Computed values

Compound  Space group  Case  Functional  Remark  Result
scandium and tungsten co-doped tetragonal-phase HfO2 (P42/nmc), at 6.25% and 3.12% of cation sites, respectively  -  stress-free, Hf29Sc2WO64 SQS supercell, one configuration  GGA-PBEsol  not checked against measurements  shortest edge of the pseudocubic cell 5.045 Å; middle edge of the pseudocubic cell 5.045 Å; longest edge of the pseudocubic cell 5.164 Å
ZnInGaO4  R3m  interstitial Ti  HSE  the guest may have taken a host atom's site; this charge state isn't settled  distance from the Ti atom to its nearest neighbour, O (charge +4) 1.80 Å; distance from the Ti atom to its nearest neighbour, O (charge +3) 1.84 Å